Calculated properties

Formula  Case  Functional  Remark  Result
amorphous Zr62Hf38 oxynitride with 38% N  -  r²SCAN+rVV10  a learned potential made the glass; this method failed its lab check; its conductivities tend to be low  k$_{AF}$ (T = 100 K) 0.437 W/(m K); k$_{AF}$ (T = 150 K) 0.612 W/(m K); k$_{AF}$ (T = 200 K) 0.743 W/(m K); k$_{AF}$ (T = 250 K) 0.836 W/(m K); k$_{AF}$ (T = 400 K) 0.984 W/(m K); k$_{AF}$ (T = 500 K) 1.03 W/(m K)
amorphous Sn$_{0.45}$Zn$_{0.23}$Ge$_{0.21}$Si$_{0.11}$O$_{1.77}$  -  r²SCAN+rVV10  a learned potential made the glass  mass density 5.325 g/cm3; Young's modulus of elasticity 94.911 GPa; average cation coordination number 4.939; bond length (mean) 1.955 Å; energy of formation ΔE$_f$ -1.839 eV atom⁻¹
glassy Zn–Ge–Sn–O (18.1 at.% Zn, 11.4 at.% Ge, 9.8 at.% Sn and 60.6 at.% O)  -  r²SCAN+rVV10  a learned potential made the glass  electronic contribution to the dielectric constant 3.87; relative permittivity ε$_r$ (static) 12.7
amorphous Hf49La21Zr17Al13 oxynitride with 6% N  -  r²SCAN+rVV10  a learned potential made the glass  mass density 7.31 g/cm3
amorphous Hf$_{0.75}$Al$_{0.19}$Si$_{0.06}$O$_{1.91}$  -  r²SCAN with HSE06's shift  a learned potential made the glass  calculated optical band gap (Tauc) 5.533 eV; index of refraction (n) for 633 nm light 1.997
amorphous Nb$_{0.68}$Ti$_{0.32}$O$_{2.34}$  -  r²SCAN+rVV10  a learned potential made the glass  phonon heat capacity C$_v$(500 K) in the harmonic approximation 0.632 J g⁻¹ K⁻¹; phonon heat capacity C$_v$(600 K) in the harmonic approximation 0.656 J g⁻¹ K⁻¹
amorphous In$_{0.81}$Hf$_{0.19}$O$_x$  -  r²SCAN+rVV10  a learned potential made the glass  mass density 7.392 g/cm3; Young's modulus of elasticity 119.740 GPa; average cation coordination number 5.797; bond length (mean) 2.150 Å; energy of formation ΔE$_f$ -2.200 eV atom⁻¹
amorphous Hf$_{0.57}$Ti$_{0.24}$Al$_{0.11}$Si$_{0.08}$O$_{1.95}$  -  r²SCAN+rVV10  a learned potential made the glass  Cahill minimum lattice thermal conductivity at 300 K 0.98 W/(m K); κ$_{min}$ (Cahill-Pohl, high-T limit) 1.1 W/(m K); longitudinal speed of sound 5.11 km s⁻¹; shear wave speed 2.65 km s⁻¹
amorphous ZrO2  Pt on Zr's site  HSE  this method failed its lab check; a learned potential made the glass  standard deviation of the (+1/0) charge transition level above the VBM across sites 0.22 eV; standard deviation of the (0/-1) charge transition level above the VBM across sites 0.26 eV; standard deviation of the (-1/-2) charge transition level above the VBM across sites 0.53 eV; standard deviation of the (-2/-3) charge transition level above the VBM across sites 0.29 eV; standard deviation of the (-3/-4) charge transition level above the VBM across sites 0.87 eV; standard deviation of the (0/-2) charge transition level above the VBM across sites 0.34 eV
amorphous Si$_{0.83}$B$_{0.11}$P$_{0.06}$O$_x$  -  r²SCAN+rVV10  a learned potential made the glass  mass density 2.194 g/cm3; Young's modulus of elasticity 57.888 GPa; average cation coordination number 3.892; bond length (mean) 1.596 Å; energy of formation ΔE$_f$ -2.868 eV atom⁻¹
amorphous SiCNH (atomic ratio Si:C:N:H = 16:48:22:14, ρ = 2.307 g/cm³)  -  r²SCAN+rVV10  a learned potential made the glass  Cahill minimum lattice thermal conductivity at 300 K 1.6 W/(m K); κ$_{min}$ (Cahill-Pohl, high-T limit) 2.4 W/(m K); longitudinal speed of sound 9.25 km s⁻¹; shear wave speed 5.31 km s⁻¹
amorphous gallium-oxygen (40 at.% Ga and 60 at.% O)  -  r²SCAN+rVV10  a learned potential made the glass  mass density 5.30 g/cm3